According to HSE06+MBD (on r2SCAN+rVV10's structures), phosphorus heptasulfide (P4S7) [P21/c] (scheme: MBD, parts: molecules) has a lattice energy in HSE06+MBD of 98.1 kJ/mol.